Calculated properties

[r2SCAN meta-GGA] CoIn3 (No. 136): phonon-limited resistivity at 300 K along the most conductive direction (r2SCAN) = 37.92 μΩ·cm, ratio of the largest to the smallest principal resistivity calculated with r2SCAN = 1.22, phonon-limited resistivity at 77 K from the Ziman formula (r2SCAN) = 8.37 μΩ·cm, temperature coefficient of the phonon-limited resistivity at 300 K in r2SCAN = 0.349 % per K, τ_Drude (300 K, r2SCAN) = 22.3 fs, ħω_p (r²SCAN) = 2.26 eV
[r2SCAN meta-GGA] ZrNb2C3 (No. 164): phonon-limited resistivity at 300 K along the most conductive direction (r2SCAN) = 28.21 μΩ·cm, ratio of the largest to the smallest principal resistivity calculated with r2SCAN = 1.04, phonon-limited resistivity at 77 K from the Ziman formula (r2SCAN) = 3.09 μΩ·cm, temperature coefficient of the phonon-limited resistivity at 300 K in r2SCAN = 0.426 % per K, τ_Drude (300 K, r2SCAN) = 5.9 fs, ħω_p (r²SCAN) = 5.40 eV
[r2SCAN meta-GGA] Lu2ReIr3 (P63/mmc): phonon-limited resistivity at 300 K along the most conductive direction (r2SCAN) = 20.38 μΩ·cm, ratio of the largest to the smallest principal resistivity calculated with r2SCAN = 4.81, phonon-limited resistivity at 77 K from the Ziman formula (r2SCAN) = 7.76 μΩ·cm, temperature coefficient of the phonon-limited resistivity at 300 K in r2SCAN = 0.352 % per K, τ_Drude (300 K, r2SCAN) = 6.2 fs, ħω_p (r²SCAN) = 4.28 eV
[r2SCAN meta-GGA] Zr6N5 (C2/m): phonon-limited resistivity at 300 K along the most conductive direction (r2SCAN) = 38.21 μΩ·cm, ratio of the largest to the smallest principal resistivity calculated with r2SCAN = 1.42, phonon-limited resistivity at 77 K from the Ziman formula (r2SCAN) = 3.61 μΩ·cm, temperature coefficient of the phonon-limited resistivity at 300 K in r2SCAN = 0.439 % per K, τ_Drude (300 K, r2SCAN) = 7.9 fs, ħω_p (r²SCAN) = 3.82 eV
[r2SCAN meta-GGA] Sc3GaN (No. 221): phonon-limited resistivity at 300 K along the most conductive direction (r2SCAN) = 22.03 μΩ·cm, ratio of the largest to the smallest principal resistivity calculated with r2SCAN = 1.00, phonon-limited resistivity at 77 K from the Ziman formula (r2SCAN) = 1.85 μΩ·cm, temperature coefficient of the phonon-limited resistivity at 300 K in r2SCAN = 0.418 % per K, τ_Drude (300 K, r2SCAN) = 23.0 fs, ħω_p (r²SCAN) = 3.11 eV
[r2SCAN meta-GGA] Sc2RuSi2 (No. 12): phonon-limited resistivity at 300 K along the most conductive direction (r2SCAN) = 78.89 μΩ·cm, ratio of the largest to the smallest principal resistivity calculated with r2SCAN = 2.15, phonon-limited resistivity at 77 K from the Ziman formula (r2SCAN) = 12.23 μΩ·cm, temperature coefficient of the phonon-limited resistivity at 300 K in r2SCAN = 0.387 % per K, τ_Drude (300 K, r2SCAN) = 11.0 fs, ħω_p (r²SCAN) = 2.05 eV